Si substituting for S in 1T-HfS2 (P-3m1) (1 in 18) was studied in r²SCAN+D3(BJ) (remark: doubtful: the moment doesn't fit the electron count, so bands are partly filled on this k-mesh), where its net spin moment of the cell equals 1.75 μB and its largest spin moment on one atom equals 0.650 μB.
Within PET-MAD-S 1.6 (machine-learned potential), a neutral missing Si atom (next to 4 Si) in ordered Si₀.₅Ge₀.₃₇₅Sn₀.₁₂₅ (Amm2) (32-site supercell, all Δμ = 0 relative to the elemental phases) is found to have a formation energy of 1.76 eV.
Substitutional As on the Te site (next to 3 Ba, 2 Ca and 1 Sr) in CaSrBa₂Te₄ (P2/m) (12.5% As substitution) was studied in MN15, where its calculated gap between filled and empty levels equals 2.350 eV, its net spin moment of the cell equals 1 μB and its largest spin moment on one atom equals 0.379 μB.
Mo₂V (Cmcm) was studied in DFT (PBEsol), where its elastic Debye temperature equals 457.6 K.